Simulation summary

formula & symmetry & case & theory & remark & result \\
\hline
rhombohedral Mo4Se7S & R3m & freestanding sheet, 1 layer & rev-vdW-DF2 & doubtful: it includes the strain energy of another functional's geometry & formation energy -0.65 eV/atom \\
rhombohedral Zn5SeTe4 & R3m & (11-20) surface plane, 6.4 Å film & GGA-PBEsol & - & ionization energy 5.29 eV \\
orthorhombic Zn3TeN4 & Pmn21 & - & GGA-PBEsol & - & hole mass (harmonic mean over directions) 0.201 m_e \\
Ta2NbAsC2 & Pm & - & LAK & - & density of states within about 0.4 eV of the Fermi level 0.504 states/eV per atom \\
orthorhombic lead zirconate titanate 50/50 (Pb2ZrTiO6) & Amm2 & (010) surface plane, 4.0 Å film & GGA-PBEsol & - & electron affinity 3.65 eV \\
orthorhombic magnesium germanium nitride & - & (010) surface plane, 13.2 Å film & GGA-PBEsol & - & electron affinity 3.31 eV \\
In2Ga2P3As & Amm2 & - & PET-MAD-S 1.6 (machine-learned potential) & - & volume 23.5 Å³/atom \\
Ge2BiSbTe5 & Cm & - & revTPSS & doubtful: it includes the strain energy of another functional's geometry & energy of mixing from Ge2Sb2Te5 and Ge2Bi2Te5 in the Cm structure 0.818 meV/atom \\